DFT results

fluorinated (1̄11) face of monoclinic-phase HfO₂ carrying 18.3 fluorine atoms per square nanometer, intact adsorbed Si2H6, coverage 0.76 per nm² / r2SCAN on r2SCAN+rVV10 geometries (remark: the surface is metastable, as it has a lower form) / adsorbate-induced vacuum level shift relative to the adsorbate-free surface: -0.46 eV
Ta-O bond breaking by H₃PO₄(aq) in Ta₂O₅ modeled as a TaO(OH)₂-OTaO(OH)₂ cluster, 1 further explicit water, etchant at 1 mol/L, a path on which the metal first binds the new group / ωB97M-V/SMD//B3LYP-D4 (remark: this method missed its lab check; includes the metal's uptake of water; the metal may hold too few waters; forms with a further bridge, which can be much lower, were left out) / ΔGRC relative to isolated reactants (T = 25 °C): -31.7 kJ/mol / G_rel of the 1st intermediate (intact bond, new metal-bound group other than H2O, T = 25 °C, referenced to separated reactants): -80.6 kJ/mol / Gibbs free energy of TS2 (Ta–O bond formation with H transfer) relative to the separated reactants at 25 °C: -73.4 kJ/mol / Gibbs energy of the 2nd intermediate with respect to the infinitely separated reactants at 25 °C (bond retained, new group other than water coordinated to the metal): -97.3 kJ/mol / ΔG‡ for Ta-O bond cleavage via TS3 measured from the separated reactants at 25 °C: -32.9 kJ/mol / ΔGPC relative to isolated reactants (T = 25 °C): -45.4 kJ/mol
gas-phase dissociative electron attachment e⁻ + CoCp(CO)(CNMe) → Co(CO)(CNMe)⁻ + Cp, CNMe: methyl isocyanide / ωB97M-V//ωB97X-D3(BJ) (remark: not checked against measurements; the double hybrid and the other functionals disagree; a ground state's spin is unsure; spin-contaminated) / thermodynamic energy threshold E_thr at 0 K: 2.66 eV
bond scission in AlH(CH₃)₂* to give AlH(CH₃)* and CH₃* on Al-terminated RuAl(100) with a pre-existing F adlayer of 13.0 atoms per nm², 1.07 nm² cell / rev-vdW-DF2 (remark: this method missed its lab check on clean surfaces' barriers; the barrier may be too high, as the path starts above the reactants' lowest state; the saddle has no imaginary mode on a rigid slab; the surface itself rearranges; the layer rearranges into a higher form than its reference, and a lower one may exist; the saddle is mainly another motion than the bond's breaking; it binds differently on the clean surface) / ΔETS relative to the clean surface (gas-phase reference for both): 0.82 eV
H interstitial defect in amorphous InGaZnO₄, 168-atom sample no. 5 / r2SCAN + transition-state theory (remark: a learned potential made the glass; the activation energy is too high, to judge by measurements) / log10 of the defect diffusion coefficient in cm²/s for charge state +1 at 100 °C: -16.9 / log10 of the defect diffusion coefficient in cm²/s for charge state +1 at 200 °C: -13.7 / log10 of the defect diffusion coefficient in cm²/s for charge state +1 at 300 °C: -11.6
(101) face of α-cristobalite SiO₂ carrying 4.9 Si–H per nm², etch step (*O)3SiH + HF(g) + H2O(g) → (*O)2SiHF + *OH + H2O(g) (HF breaking the Si-O back bond, with H2O as the proton's relay), 1.63 nm² cell / RPBE//r2SCAN+rVV10 (remark: not checked against measurements; a better way to the gas may need less) / energy required to desorb the volatile reaction product: 0.14 eV
interstitial nitrogen near the interface between amorphous Al₂O₃ and the underlying amorphous InGa₃Zn₂O₈, 0.7 Å into the amorphous InGa3Zn2O8 from interface 2, bonded to 1 In + 2 O at charge +3, bonded to 1 Ga + 1 O + 2 Zn at charge -1 / HSE06 (remark: one site in one model; includes a wider rearrangement of the stack; not converged with the cell's size; this method missed its lab check) / thermodynamic transition level ε(+3/+2) relative to the valence band maximum of amorphous InGa₃Zn₂O₈: 1.73 eV / thermodynamic transition level (+3/+2), energy below the conduction band minimum of amorphous InGa₃Zn₂O₈: 1.13 eV / thermodynamic transition level ε(+3/+2) relative to the valence band maximum of amorphous Al₂O₃: 1.35 eV / thermodynamic transition level (+3/+2), energy below the conduction band minimum of amorphous Al₂O₃: 4.09 eV
surface reaction SiIN(C(CH₃)(NCH(CH₃)₂))(CH(CH₃)₂)(ads) → iPr-amd(ads) + SiI(ads) on the Co/Si termination of CoSi₂(110), iPr-amd: N,N'-diisopropylacetamidinate / rev-vdW-DF2 (remark: not checked against measurements) / reaction energy E_rxn, non-interacting separate adsorbates: -0.71 eV